Calculations on an In atom (bonded to 6 O; 3.09 Å from the defect) at an O vacancy holding one H (charge -1; as H on metal; the missing O was bonded to 3 In and 1 Zn; nearest metals Zn at 1.6 Å, In at 1.9 Å, In at 2.4 Å, In at 2.4 Å and Ga at 3.5 Å) in a-InGaZnO4 with r2SCAN (remark: such values missed their lab check, which had only other elements; a learned potential made the glass; metals trap two of the electrons, and in HSE06 such forms are almost never as stable as charge +1) yield a ¹¹⁵In NQCC (C_Q) of 279 MHz and an EFG tensor asymmetry of 0.77.